BeZnTe2 in Pmc21, neutral Te vacancy (site 1 of 2), 32-atom cell, from the pure elements
functional: r2SCAN+rVV10
formation energy E_f: 3.66 eV

ordered Sn1.5GeSi0.5N4 in R3m, #160, V_{N}^{×} defect (site 4 of 4), supercell size: 56 atoms
functional: HISS
remark: doubtful: the step to a band edge, which was taken from another method's bands, may not hold here
calculated largest spacing between adjacent energy levels near the Fermi level: 1.743 eV

Pb4Cd3S5Te2 in P1, #1, Te_{Pb}^{×} defect (site 2 of 4), pure-element reservoirs, 28-atom supercell
functional: hybrid DFT (HSE06)
remark: doubtful: it includes the strain energy of another functional's geometry
formation energy E_f: 1.65 eV

RhPd4 in R-3m, #166, V_{Pd}^{×} defect (next to 12 Pd), in the palladium-rich limit, using a cell of 35 atoms
functional: hybrid DFT (HSE06)
remark: doubtful: it includes the strain energy of another functional's geometry
formation energy E_f: 1.32 eV

Pt3AgCu8 in Pmmm, #47, Cd_{Cu} defect (site 4 of 5), site fraction 1/32
functional: optPBE-vdW
DOS near E_F (about ±0.4 eV): 0.402 states/eV per atom

ordered TiPtSe3.5Te0.5 in Pm, #6, Ga_{Pt} defect (next to 5 Se and 1 Te), site fraction 1/4
functional: DFT (r2SCAN)
DOS near E_F (about ±0.4 eV): 0.413 states/eV per atom

(110) Ir3Ni7 surface in C2/m, #12, 10.4 Å thin film
functional: hybrid DFT (HSE06)
calculated VBM–CBM gap: 0.00 eV

InSb2Te4 in R-3m, sheet, 1 layer
functional: HSE06+D3(BJ)
work function φ: 4.63 eV

Ba2CuSi2O7 in C2/c, neutral Ar interstitial, 24-atom cell
functional: hybrid DFT (HSE06)
remark: doubtful
calculated largest spacing between adjacent energy levels near the Fermi level: 3.508 eV

caesium graphite (CsC8) in P6/mmm, #191, (10-10)-oriented surface, 12.9 Å thin film
functional: PET-OMat-S (machine-learned potential)
E_surf: 2.35 J m⁻²

(111) Ca2RuH6 surface in Fm-3m, #225, 4.1 Å thin film
functional: hybrid DFT (HSE06)
calculated VBM–CBM gap: 3.79 eV

BaSrPtSi, slab cut parallel to the (11-20) plane, thickness: approx. 11 Å, indexing: ordered cell, substitution: Ca for outermost Ba
functional: hybrid DFT (HSE06)
work function φ: 3.02 eV